{"compound": "substitutional C at the O site in an amorphous HfO2 stack between TiN(001) electrodes", "system": "3-fold Hf-coordinated site in a-HfO2, 8.3 Å from the electrode's outermost plane at interface 1, 8.6×10¹³ cm⁻²", "method": "hybrid DFT (HSE06)", "remark": "one site in one model; includes a wider rearrangement of the stack; a lone defect's would differ; not checked against measurements", "defect formation energy at the Fermi energy of the electrode relative to graphite and O2 molecules [eV]": 6.05}